compound & case & method & remark & result \\
\hline
TiO$_{2}$:Sc,F (rutile, 2 Sc_Ti + 2 F_O in 8 f.u.) & lowest arrangement found, stress-free, space group P1, the ideal rutile cell's axes a ≤ b & PBEsol on r2SCAN+rVV10 geometries & this method missed its lab check & aa component of the electronic dielectric tensor 5.80; high-frequency dielectric constant along b 5.78; optical dielectric constant along the c axis 6.63 \\
gas-phase dissociative ionization e⁻ + Ru(allyl)Br → Ru(allyl) + Br⁺ + 2 e⁻ & - & ωB97M-V//ωB97X-D3(BJ) & not checked against measurements & thermochemical reaction threshold ΔE(0 K) 15.20 eV \\
the gas-phase ion-pair formation e⁻ + SiHFBr2 → SiFBr2⁺ + H⁻ + e⁻ & - & r2SCAN-D4//ωB97X-D3(BJ) & not checked against measurements & thermochemical reaction threshold ΔE(0 K) 11.03 eV \\
Si(CH3)2* → SiCH3* + CH3* on Ru(0001) & - & r2SCAN+rVV10//rev-vdW-DF2 & the same calculation in rev-vdW-DF2 missed its lab check & forward barrier E$_{a}$,fwd, referenced to the adsorbed reactant 0.17 eV \\
wurtzite AlN doped with 4.17% Sb on the cation sites & stress-free, one quasi-random Al46Sb2N48 cell, single domain & r2SCAN & not checked against measurements & elastic tensor component C$_{11}$ 383 GPa; elastic tensor component C$_{12}$ 134 GPa; elastic tensor component C$_{13}$ 101 GPa; elastic tensor component C$_{33}$ 364 GPa; elastic tensor component C$_{44}$ 105 GPa \\
amorphous oxide with a metal composition of In:Ga:Zn = 2:2:1 & O atom (bonded to 2 In and 1 Ga at 1.82 to 2.11 Å), defect-free, quenched sample 4 & r2SCAN with semicore states & such values missed their lab check; a learned potential made the glass & oxygen-17 quadrupolar coupling C_Q 4.44 MHz \\
wurtzite AlN with La on 25% of the cation sites, with the dopants filling adjacent basal planes in turn & stress-free, Al36La12N48 cell & LDA & the same calculation in r2SCAN+rVV10 missed its lab check; the cell is held, and may deform if free & ε∞ (E ⊥ c) 7.72; ε$_{∞}$ parallel to c 6.18 \\
β-AlLuB$_{4}$ & r2SCAN structure, axes c < a < b & r2SCAN + SOC & - & ρλ along the a axis at constant λ 30.5 ×10⁻¹⁶ Ω m²; (ρ₀λ)_b, constant mean free path 42.0 ×10⁻¹⁶ Ω m²; resistivity–mean free path product for transport along c, constant-λ approximation 12.4 ×10⁻¹⁶ Ω m²; ratio λ/⟨σ⟩ of mean free path to direction-averaged conductivity (constant λ) 21.9 ×10⁻¹⁶ Ω m² \\